We ran DFT (LDA) on BaCaCoWO<sub>6</sub> [F-43m] and found that its electronic density of states near the Fermi level (within about 0.4 eV) is 0.341 states/eV per atom, its spin polarisation in the vicinity of the Fermi level is -80.13 % and its max. atomic spin moment m<sub>s</sub> is 2.580 Bohr magnetons. When a tellurium atom occupying a selenium lattice site in Ni<sub>3</sub>In<sub>2</sub>Se<sub>2</sub> [R-3m] (sublattice concentration 1/8) is calculated with DFT-PBEsol, the electronic density of states near the Fermi level (within about 0.4 eV) is 0.506 states/eV per atom. We ran HSEsol on a selenium atom occupying a phosphorus lattice site in Ba<sub>2</sub>ScP<sub>2</sub> [C2/c] (sublattice concentration 1/12) and found that its electronic density of states near the Fermi level (within about 0.4 eV) is 0.523 states/eV per atom. We ran TASK on a neutral manganese-on-niobium antisite (site 4 of 5) in Nb<sub>14</sub>WMn [P4/mmm] (periodic cell with 32 atoms) and found that its electronic density of states near the Fermi level (within about 0.4 eV) is 1.062 states/eV per atom. We ran DFT (LDA) on a neutral vacancy on the calcium sublattice in Ca<sub>6</sub>Mg<sub>2</sub>N [Fm-3m] (periodic cell with 36 atoms) and found that its electronic density of states near the Fermi level (within about 0.4 eV) is 0.828 states/eV per atom. When a tungsten atom occupying a titanium lattice site in TiCuAl<sub>6</sub> [P4/mmm] (sublattice concentration 1/4) is calculated with AM05, the electronic density of states near the Fermi level (within about 0.4 eV) is 0.523 states/eV per atom. When a neutral S vacancy (3-fold site) in a sheet of TiSnSSe3 (36-atom cell) is calculated with DFT-HSE06 (remark: doubtful), the electronic density of states near the Fermi level (within about 0.4 eV) is 0.116 states/eV per atom. When Lu<sub>2</sub>Rh<sub>5</sub>B<sub>4</sub> [Fmmm] is calculated with MS-PBEl, the electronic density of states near the Fermi level (within about 0.4 eV) is 0.291 states/eV per atom. We ran DFT-r2SCAN on a manganese atom occupying a cobalt lattice site in fct CoPt (doped with 6.25% manganese) and found that its electronic density of states near the Fermi level (within about 0.4 eV) is 0.784 states/eV per atom, its spin polarisation in the vicinity of the Fermi level is -59.67 %, its total magnetic moment per cell is 40.24 Bohr magnetons and its max. atomic spin moment m<sub>s</sub> is 3.821 Bohr magnetons. When ordered Hf<sub>0.75</sub>Ti<sub>0.25</sub>Al<sub>2</sub> [R3m] is calculated with DFT-r2SCAN, the electronic density of states near the Fermi level (within about 0.4 eV) is 0.356 states/eV per atom. We ran GAM on a titanium atom occupying a zirconium lattice site in ZrTaCo<sub>4</sub> [F-43m] (sublattice concentration 1/4) and found that its electronic density of states near the Fermi level (within about 0.4 eV) is 1.533 states/eV per atom, its spin polarisation in the vicinity of the Fermi level is -28.81 %, its total magnetic moment per cell is 16.92 Bohr magnetons and its max. atomic spin moment m<sub>s</sub> is 1.466 Bohr magnetons. When La<sub>2</sub>Ir<sub>3</sub>Ga [R-3m] is calculated with BEEF-vdW, the electronic density of states near the Fermi level (within about 0.4 eV) is 0.553 states/eV per atom. When A15 W<sub>3</sub>Si is calculated with r²SCAN+D3(BJ), the electronic density of states near the Fermi level (within about 0.4 eV) is 0.406 states/eV per atom. We ran PBEsol+U+D3(BJ) on a neutral vacancy on the plutonium sublattice in PuI<sub>3</sub> [Cmcm] (periodic cell with 24 atoms) (remark: doubtful) and found that its electronic density of states near the Fermi level (within about 0.4 eV) is 0.745 states/eV per atom and its spin polarisation in the vicinity of the Fermi level is 12.67 %. We ran DFT-PBEsol on a silver atom occupying a calcium lattice site in CaNbO<sub>3</sub> [R3c] (sublattice concentration 1/6) and found that its electronic density of states near the Fermi level (within about 0.4 eV) is 0.293 states/eV per atom. We ran optB88-vdW on a neutral Rh-on-Sn antisite in LuRhSn [P31m] (27-atom cell) and found that its electronic density of states near the Fermi level (within about 0.4 eV) is 0.570 states/eV per atom. When a neutral native oxygen interstitial in MgAgSe<sub>2</sub>O<sub>6</sub> [C2/m] (periodic cell with 30 atoms) is calculated with r²SCAN+D3(BJ), the electronic density of states near the Fermi level (within about 0.4 eV) is 0.203 states/eV per atom. We ran DFT-HSE06 on a neutral native strontium interstitial in SrNi<sub>2</sub>Ge [P6<sub>3</sub>/mmc] (periodic cell with 32 atoms) and found that its electronic density of states near the Fermi level (within about 0.4 eV) is 0.449 states/eV per atom. We ran MS1 on a boron atom occupying a carbon lattice site in CaFeCoC<sub>2</sub> [I-4m2] (doped with 25% boron) and found that its electronic density of states near the Fermi level (within about 0.4 eV) is 0.355 states/eV per atom. When a neutral vacancy on the carbon sublattice (site 3 of 3) in TiTa<sub>3</sub>Nb<sub>2</sub>C<sub>3</sub> [P3m1] (periodic cell with 36 atoms) is calculated with HISS, the electronic density of states near the Fermi level (within about 0.4 eV) is 0.294 states/eV per atom. When Sb substituting for Se (site 2 of 6) in HfZr3Se6Te2 [P3m1] (1 in 24) is calculated with optB88-vdW, the electronic density of states near the Fermi level (within about 0.4 eV) is 0.221 states/eV per atom. When a palladium atom occupying a silver lattice site in Zr<sub>3</sub>Ag [Pm-3n] (doped with 12.5% palladium) is calculated with DFT-HSE06, the electronic density of states near the Fermi level (within about 0.4 eV) is 0.834 states/eV per atom. We ran DFT-r2SCAN on a phosphorus atom occupying a selenium lattice site (site 1 of 2) in Y<sub>8</sub>C<sub>3</sub>NSe<sub>4</sub> [R-3m] (sublattice concentration 1/8) and found that its electronic density of states near the Fermi level (within about 0.4 eV) is 0.105 states/eV per atom. When a platinum atom occupying a gold lattice site (site 2 of 2) in Au<sub>3</sub>O<sub>4</sub> [P2<sub>1</sub>/c] (sublattice concentration 1/12) is calculated with DFT-PBEsol, the electronic density of states near the Fermi level (within about 0.4 eV) is 0.354 states/eV per atom. We ran DFT-r2SCAN on a neutral Ru-on-Sc antisite (next to 4 Ir and 4 Ru) in Sc3Ru2Ir [P4/mmm] (24-atom cell) and found that its electronic density of states near the Fermi level (within about 0.4 eV) is 0.581 states/eV per atom. When a neutral native carbon interstitial in MgLa<sub>2</sub>CoC [P4/mmm] (periodic cell with 30 atoms) is calculated with DFT-HSE06, the electronic density of states near the Fermi level (within about 0.4 eV) is 0.472 states/eV per atom. When Co substituting for Ir (next to 8 Fe and 4 Ni) in Fe4Ir3Ni [C2/m] (1 in 12) is calculated with DFT-PBEsol (remark: not the ground state), the electronic density of states near the Fermi level (within about 0.4 eV) is 1.247 states/eV per atom, the spin polarisation in the vicinity of the Fermi level is 9.84 %, the total magnetic moment per cell is 37.03 Bohr magnetons and the max. atomic spin moment m<sub>s</sub> is 2.221 Bohr magnetons. When a magnesium atom occupying a niobium lattice site (5-fold site) in tetragonal Nb<sub>4</sub>N<sub>3</sub> (doped with 25% magnesium) is calculated with HISS, the electronic density of states near the Fermi level (within about 0.4 eV) is 0.131 states/eV per atom. When ZnPt17Si9 [Cm] is calculated with vdW-DF-cx, the electronic density of states near the Fermi level (within about 0.4 eV) is 0.140 states/eV per atom. We ran DFT-PBEsol on a neutral F interstitial in AgHgF6 [P-1] (32-atom cell) and found that its electronic density of states near the Fermi level (within about 0.4 eV) is 0.227 states/eV per atom. When Bi substituting for Mn in LaMn2SiN [Cmcm] (1 in 12) is calculated with DFT-PBEsol (remark: not the ground state; doubtful), the electronic density of states near the Fermi level (within about 0.4 eV) is 0.683 states/eV per atom, the spin polarisation in the vicinity of the Fermi level is -2.14 %, the total magnetic moment per cell is 1.861 Bohr magnetons and the max. atomic spin moment m<sub>s</sub> is 2.188 Bohr magnetons. When Pt5SnSb [P4/mmm] is calculated with DFT-HSE06, the electronic density of states near the Fermi level (within about 0.4 eV) is 0.294 states/eV per atom.